DFT results

Within r²SCAN, AgSn3Te4 in Pm-3m is found to have an E_form of -0.19 eV/atom.
Within GGA-PBEsol, double perovskite La2MgTiO6 is found to have an E_form of -3.35 eV/atom.